Simulation summary

Crystal  Space group  Method  Remark  ΔE_mix vs. Cmmm K2PbPCl and Cmmm K2PbPBr [meV/atom]
K4Pb2P2BrCl  Immm  PW91  doubtful: the cell and its end members may not have kept one structure  -2.032